Formula  Symmetry  System  Theory  Remark  Result
reaction CH2NH* → CH2* + NH* on Mo/Si-terminated tetragonal MoSi2(110)  -  -  r²SCAN+rVV10//rev-vdW-DF2  not checked against measurements  reaction energy (each species adsorbed separately) -0.66 eV
gaseous BMe2(NHtBu)  -  name: (tert-butylamino)dimethylborane  ωB97M-V//ωB97X-D3(BJ)  -  N 2p share of the orbital emptied by vertical ionization 66 %; C 2p share of the orbital emptied by vertical ionization 16 %; B 2p share of the orbital emptied by vertical ionization 10 %; H 1s share of the orbital emptied by vertical ionization 6 %; root-mean-square radius of the orbital emptied by vertical ionization 1.6 Å
P21/c phase of Hf0.5Zr0.5O2  -  stress-free, one quasi-random Hf16Zr16O64 cell  DFT-r2SCAN  -  computed band gap 4.3 eV
gas-phase dissociative electron attachment e⁻ + Re(O)Me → ReO + CH3⁻  -  -  CCSD(T)//ωB97X-D3(BJ)  not checked against measurements; some of this molecule's thresholds have a large triples correction; a ground state's spin is unsure; lacks the spin-orbit correction  thermochemical threshold energy at 0 K 3.01 eV
the gas-phase dissociation ZrCl2(NH2)2 → ZrCl2(NH2) + NH2  -  -  PBE0-D3(BJ)//ωB97X-D3(BJ)  not checked against measurements  bond dissociation energy at 0 K 4.13 eV
Al3Sc  No. 221  off-center H on Al's site  DFT-r2SCAN  -  relaxation volume (216-site supercell) -0.7 Å³; distance from the defect atom to the nearest Al atom 1.78 Å; displacement of the H defect atom from the center of its site 1.44 Å; Bader charge of the H defect atom -0.82 e
detachment of CO from surface-bound Ru(CO), with both CO and Ru staying adsorbed, on Ru(10-15)  -  -  harmonic transition-state theory on RPBE//rev-vdW-DF2  an earlier saddle may be higher  log10 of the forward rate constant in s⁻¹ (200 °C) 9.6; log10 of the forward rate constant in s⁻¹ (300 °C) 10.1; log10 of the forward rate constant in s⁻¹ (400 °C) 10.5; log10 of the backward rate constant in s⁻¹ (300 °C, per site at unit coverages) 13.1
amorphous indium-gallium oxide (1:5 In:Ga)  -  O atom (neighbours Ga at 1.87 Å (which has 4 O), Ga at 1.93 Å (4 O), Ga at 2.01 Å (4 O); 1.69 Å from the defect) at an O vacancy (charge +2; the missing O was bonded to 3 Ga; nearest metals Ga at 1.7 Å, Ga at 2.1 Å, Ga at 2.2 Å, Ga at 2.4 Å and Ga at 3.2 Å)  LAK ΔSCF on r²SCAN geometries  not checked against measurements; a learned potential made the glass; without the cell's charged background, about 0.2 eV higher per unit of positive charge  core-level O 1s binding-energy shift (relative to its element's mean in the defect-free film) 1.00 eV
second transition state for Al–O bond breaking in Al2O3 wet etching by aqueous F⁻ (cluster model Al(OH)F(H2O)-OAl(OH)2(H2O))  -  3 further explicit waters, etchant at 1 mol/L, a path on which the metal first binds the new group; at this point: Al-O breaks  ωB97M-V/SMD//B3LYP-D4  -  Al-O Wiberg bond order (bond to the leaving group) 0.12; intrinsic atomic orbital charge on the central Al 1.56 e; intrinsic atomic orbital charge on the leaving O -0.93 e
In-Ga-Zn oxide (amorphous, 1:3:2 metal atomic ratio)  -  Zn atom (neighbours O at 2.02, 2.02, 2.08, 2.13 and 2.37 Å; nearest metal Ga at 2.81 Å), defect-free, quenched sample 5  DFT-r2SCAN  not checked against measurements; a learned potential made the glass  initial-state Zn 1s binding-energy shift (relative to its element's mean in the defect-free film) 0.37 eV
gas-phase dissociative ionization e⁻ + GeCl2(py) → GeCl(py) + Cl⁺ + 2 e⁻  -  py: pyridine  ωB97M-V//ωB97X-D3(BJ)  not checked against measurements  thermochemical threshold energy at 0 K 17.09 eV
isolated system of one neutral fluorine atom and one neutral iridium atom  -  lowest electronic state found, spin-unrestricted  scalar-relativistic r²SCAN  -  net number of unpaired spins (0.5 Å apart) 2; net number of unpaired spins (0.6 Å apart) 2; net number of unpaired spins (0.7 Å apart) 2; net number of unpaired spins (0.8 Å apart) 2; net number of unpaired spins (0.9 Å apart) 2; net number of unpaired spins (1 Å apart) 2
adlayer of atomic Si on Si-terminated TiSi(210) (axes b < c < a)  -  0.97 nm² cell  RPBE//rev-vdW-DF2  not checked against measurements  mean formation energy per adsorbate (1.0 per nm², against SiH4(g) and H2(g)) 0.26 eV; mean formation energy per adsorbate (14.4 per nm², against SiH4(g) and H2(g)) -0.02 eV; mean formation energy per adsorbate (15.4 per nm², against SiH4(g) and H2(g)) 0.03 eV; mean formation energy per adsorbate (16.4 per nm², against SiH4(g) and H2(g)) 0.09 eV
clean Si(100)-p(2×2) with buckled dimers  -  N atom (bonded to N, and to Si of the surface) of intact adsorbed N2O, coverage 0.85 per nm²  HSE06 ΔSCF on r²SCAN+rVV10 geometries  at best metastable, as a reacted form is lower; less sure, as electrons probably drifted into a level that the hole pulls down  core-level N 1s binding energy (from the vacuum level of the adsorbate-free surface, calibrated to one measured line) 402.43 eV
superlattice of alternating (001) layers of anatase TiO2 and ZrO2  -  1 and 1 cation planes in turn, stress-free, space group C2, the ideal anatase cell's axes a ≤ b  DFT (LDA)  not checked against measurements  lattice constant a 3.872 Å; lattice constant b 3.872 Å; lattice constant c 10.017 Å; volume per formula unit 37.55 Å³; largest deviation of a cell angle from 90° 0.6 degrees
tungsten at a Σ5 coincidence-site-lattice symmetric tilt boundary in fcc Ir, (310) plane and [001] tilt axis  -  substituting for Ir, 1.07 solute atoms per nm²  LAK + Landauer transport  the same calculation in r2SCAN missed its lab check on pure metals' clean boundaries; may not be converged  specific resistance added to the clean boundary's 0.046 fΩ m²; specific resistance 0.865 fΩ m²; mean electron reflection probability 63.5 %; Landauer conductance per area 0.7342 ×10¹⁵ S/m²
amorphous InGaZnO4 (cooled at 270 K/ps)  -  O atom (bonded to 1 Ga and 3 Zn; 3.29 Å from the defect) at interstitial H (charge -1; as a hydroxyl; nearest metals Ga at 2.2 Å, Ga at 2.3 Å, Ga at 2.6 Å, Zn at 2.7 Å and Ga at 2.8 Å)  LAK on r²SCAN geometries  such values missed their lab check; a learned potential made the glass; metals trap two of the electrons, and in HSE06 such forms are almost never as stable as charge +1; includes a lasting rearrangement of the glass  quadrupole coupling C_Q of ¹⁷O 2.39 MHz
SiN:H (Si-rich, amorphous, H content 13 at.%, model Si52N56H16)  -  reaction Si-N + HF → Si-F + H-N of one molecule with one Si-N bond, lowest found in a search over such bonds  rev-vdW-DF2 on r²SCAN+rVV10 geometries  barely checked against measurements; the glass is a bond-switching model; probably about 0.2 eV too low, to judge by coupled cluster on molecules; the molecule may have easier ways to react; the attacked bond doesn't fully break  transition-state energy (relative to the free gas and the empty glass) -0.33 eV
gas-phase reaction Ta(iPr)Cl4 → TaCl4 + iPr  -  -  ωB97M(2)//PBE0-D3(BJ)  -  bond dissociation enthalpy at 298 K 209.4 kJ/mol
amorphous gallium-zinc oxide (2:1 Ga:Zn)  -  O atom (bonded to 3 Ga; 2.72 Å from the defect) at an O vacancy holding one H (charge +1; as H on metal; the missing O was bonded to 2 Ga and 2 Zn; nearest metals Ga at 1.8 Å, Zn at 2.1 Å, Ga at 2.4 Å, Zn at 2.6 Å and Ga at 3.4 Å)  HSE06 on r²SCAN geometries  such values missed their lab check; a learned potential made the glass  quadrupole coupling C_Q of ¹⁷O 5.91 MHz
H_i in an Mo(110)/a-Al2O3/Mo(110) stack  -  2.7 Å inside the electrode from interface 1, 8.9×10¹³ per cm²  DFT-PBEsol  one site in one model  Bader charge of the H atom -0.49 e
bare Cu(111)  -  one impact of a neutral 35 eV Ar atom, incident along the normal, aimed at a point 0.1 Å from the highest Cu atom, on a line that passes 0.10 Å from Cu at the top and 1.36 Å from Cu 2.1 Å below the top, slab at 0 K, depths below the host's highest atom, negative above it  r²SCAN molecular dynamics  one trajectory, not a mean  gain in potential energy (at 1 fs) -0.03 eV; gain in potential energy (at 6 fs) -0.02 eV; gain in potential energy (at 11 fs) 0.15 eV; gain in potential energy (at 16 fs) 1.35 eV; gain in potential energy (at 21.4 fs) 13.86 eV; gain in potential energy (at 23.9 fs) 22.74 eV
monoclinic (P21/c) Hf0.5Zr0.5O2 with Ca on 6.25% of the cation sites and compensating vacancies on 3.12% of the O sites  -  clamped to the polar phase's (111) plane at +2% biaxial strain, in its own lowest orientation, one quasi-random Hf15Zr15Ca2O62 cell  r²SCAN+rVV10  -  mean Bader charge of Ca 1.58 e; mean Bader charge of Hf 2.71 e; mean Bader charge of Zr 2.67 e; mean Bader charge of O -1.35 e
adsorbate-free Mo (110) facet  -  surface Mo atom (bonded to 10 Mo, and to C and Al of the adsorbate; 0.1 Å above the adsorbate-free surface's top heavy atom) beside the adsorbed product of the step AlMe2* → AlMe* + Me* (earlier: AlMe3 monomer dissociates at its bond to Me), coverage 0.89 per nm²  r²SCAN on r²SCAN+rVV10 geometries  the product may have lower forms  Bader charge of Mo (ground state) 0.22 e; Bader charge of Mo (with the core hole, counting its charge) -0.24 e